First-principles data

Q: What does DFT (LDA) give for orthorhombic Zr2CuSi4 in Cmcm (remark: doubtful: it includes the strain energy of another functional's geometry)?
A: The heat of formation is -0.7 eV atom⁻¹.